DFT results

## Lu3VO7 (space group C2/m)
r2SCAN results
density: 7.73 g/cm^3
E_compound − E_competing phases: 49 meV per atom
cohesive energy per atom: 6.89 eV per atom